We ran PET-OMAD-S (machine-learned potential) on Ta2Mo2S7Se in Cm, monoclinic (remark: doubtful: it includes the strain energy of another functional's geometry) and found that its energy of formation is -1.0 eV per atom.